Q: What does MACE-MPA-0 (machine-learned potential) give for Pr2Mn4Si3Ge (#38)?
A: The polycrystalline shear wave velocity is 3.122 km/s and the θ_D^el is 397.7 K.

Q: What does DFT (r2SCAN) give for Ag4HfTe3S (#8)?
A: The m_e* is 0.38 m0.

Q: What does HSE06+D3 give for Mo2SSe2Te (#6) (biaxially strained by -1% in the (001) plane)?
A: The theoretical band gap E_g is 1.39 eV.

Q: What does hybrid DFT (HSE06) give for RbBe2F5 (#5) (+4.5% [010]/[100] shear strain)?
A: The theoretical direct band gap is 9.615 eV.

Task: estimate the SevenNet-0 (machine-learned potential) result for RbK2ReO4 (#82) (biaxially strained by +1.6% in the (001) plane).
Answer: mean atomic volume 20.9 Å³ per atom

Q: What does DFT-PBEsol give for PtPdIn (C2/m)?
A: The bulk modulus B is 179 GPa.

Task: estimate the HLE17 result for B3N2As (#21).
Answer: directionally averaged hole effective mass (harmonic mean) 0.420 m0

Task: estimate the hybrid DFT (HSE06) result for Sc2Zr3N4 (P-3m1).
Answer: theoretical band gap E_g 0.00 eV